r2SCAN ΔSCF predicts that a defect pair of boron-site carbon and nitrogen-site carbon in zinc-blende BN (charge 0, atom: C with 1 C at 1.50 Å and 3 B at 1.58 Å, part of the defect) (remark: such values missed their lab check) has a C 1s core-level shift with respect to C_N in the -1 charge state of 2.08 eV, a C 1s initial-state CLS vs. C_N (q = -1) of 2.12 eV and a C 1s XPS shift due to final-state effects (referenced to carbon substituting for nitrogen in the -1 charge state) of -0.04 eV.

r²SCAN gives an O atom (bonded to 1 In and 2 Ga; 3.38 Å from the defect) at an O vacancy holding one H (charge +1; as H on metal; the missing O was bonded to 3 In and 1 Zn; nearest metals In at 2.0 Å, In at 2.1 Å, Zn at 2.5 Å, In at 2.6 Å and Zn at 3.2 Å) in amorphous indium gallium zinc oxide with an atomic ratio of In:Ga:Zn = 2:1:3 (remark: such values missed their lab check; a learned potential made the glass) a ¹⁷O C_Q of 4.89 MHz and an asymmetry parameter η of the electric field gradient tensor of 0.27.

HISS predicts that a defect pair of hafnium-site niobium and interstitial hydrogen in m-HfO2 (total magnetization (μB): 0 for q = 0, 1 for q = -1) (remark: this method missed its lab check) has an ε(0/1-) − E_v of 4.73 eV and an E_c − ε(0/1-) of 1.84 eV.

r²SCAN predicts that an O atom (bonded to 2 Ga and 1 Zn; 3.29 Å from the defect) at an O vacancy holding one H (charge +1; as H on metal; the missing O was bonded to 2 Ga and 2 Zn; nearest metals Zn at 1.8 Å, Ga at 1.9 Å, Ga at 2.4 Å, Zn at 2.4 Å and Ga at 3.5 Å) in amorphous indium gallium zinc oxide with an atomic ratio of In:Ga:Zn = 1:3:6 (remark: not checked against measurements; a learned potential made the glass; without the cell's charged background, about 0.2 eV higher per unit of positive charge; with the core hole its sign may differ) has an initial-state oxygen 1s core-electron binding energy minus its mean value in the film without defects of 0.47 eV and an initial-state oxygen 1s core-electron binding energy minus that of the same atom without the defect of -0.12 eV.

LAK on r2SCAN geometries gives an O atom (neighbours Ga at 1.83 Å (which has 4 O), Zn at 1.95 Å (4 O), Ga at 1.96 Å (3 O); 2.96 Å from the defect) at an O vacancy with one H 2.0 Å away (charge -1; as H on metal; the missing O was bonded to 1 In and 2 Ga; the metals nearest to the vacant site are Ga at 1.5 Å, In at 1.6 Å, Ga at 2.3 Å, Ga at 3.3 Å and Zn at 3.6 Å) in amorphous In-Ga-Zn oxide (In:Ga:Zn = 1:4:1) (remark: such values missed their lab check; a learned potential made the glass; metals trap two of the electrons, and in HSE06 such forms are almost never as stable as charge +1) a ¹⁷O C_Q of 5.90 MHz and an asymmetry parameter η of the electric field gradient tensor of 0.50.

rev-vdW-DF2 predicts that Mn substituting for Cu at the coincidence interface of Al-terminated θ-CuAl2(001) with two sheets of graphene (one solute atom per 1.08 nm², matched at 3:20 surface cells, rotated by 15°, graphene strained by 3.5% and -0.4%) (remark: not checked against measurements; an idealized interface, with no sites tried inside the graphene) has an energy change on moving the solute from a substitutional site in bulk CuAl2 to the most stable segregation site of 0.18 eV.

HSE06 (partly with r2SCAN force constants) + T-matrix predicts that interstitial magnesium in diamond (C) (zero net charge) (remark: not checked against measurements; from a small supercell, whose images affect the defect strongly) has a lowest frequency of resonant phonon scattering, identified from phase shifts, sharp or broad of 8.9 THz.

ωB97M-V/SMD//B3LYP-D4 predicts that acid hydrolysis of the Si–N bond in the silicon nitride cluster model SiF3-NHSiH3 by H3O⁺ in aqueous solution (associative pathway, 6 additional explicit waters, etchant concentration 1 mol/L) (remark: this method missed its lab check; no saddle was found, so a constrained structure stands in for it) has a G_rel of the 4th TS (Si–N bond-breaking step, 25 °C, separated reactants as reference) of 5.8 kJ mol⁻¹.

harmonic transition-state theory on optB88-vdW//rev-vdW-DF2 predicts that the reaction Al(N(CH3)2)2(Me-amd)* → Al(N(CH3)2)2* + Me-amd* on Al-terminated Ni2Al3(10-11) (Me-amd: N,N'-dimethylacetamidinate) (remark: the same calculation in rev-vdW-DF2 missed its lab check on barriers; the barrier may be far too high, as the path may not begin at the reactant's lowest pose; no saddle, as the path falls straight to the products) has a log10 of the forward rate constant in s⁻¹ at 200 °C of 8.2, a log10 of the forward rate constant in s⁻¹ at 300 °C of 9.1, a log10 of the forward rate constant in s⁻¹ at 400 °C of 9.8, a log10(k_rev/s⁻¹) at 300 °C, per site at unit coverages of 5.5 and a base-10 logarithm of the reactive sticking coefficient at 300 °C of 0.0.

r2SCAN+rVV10//rev-vdW-DF2 predicts that the reaction O3* → O2* + O* on Ir(211) precovered with 1.8 CH2CHCH2 per nm² (1.09 nm² cell) (remark: the same calculation in rev-vdW-DF2 missed its lab check on clean surfaces' barriers; a stray imaginary mode, so a lower structure may lie near; an adsorbed state may be short-lived; it may split as it lands; no saddle, as the path falls straight to the products) has an energy barrier of the proposed pathway from the adsorbed reactant of 0.00 eV.

HSE06 predicts that V_O + Cl near the interface of amorphous SiO2 on beta-Ga2O3(-201) (depth 1.0 Å in β-Ga2O3 (from interface 1)) (remark: one site in one model; not checked against measurements) has a passivation reaction energy (negative if exothermic) exchanging atoms with Cl2 molecules (Fermi level at mid-gap of β-Ga2O3) of -2.26 eV and a passivation reaction energy (negative if exothermic) from HCl, releasing 1/2 H2 (Fermi level at mid-gap of β-Ga2O3) of -1.28 eV.

r2SCAN-D4/SMD//B3LYP-D4 predicts that the aqueous oxidation of the Si-Si bond of SiH(OSiH3)(SiH3)-SiH3 (a cluster model of silicon's native oxide) by ClO⁻ (oxidation by a one-step mechanism, 1 mol dm⁻³ etchant, 3 explicit water molecules added) (remark: this method missed its lab check; the change with temperature is unreliable; only the oxidant's O transfer was searched, and its Cl transfer may be much faster) has a log10 of the pseudo-first-order Eyring rate constant per bond in s⁻¹ at 80 °C and 1 mol/L etchant of 5.0.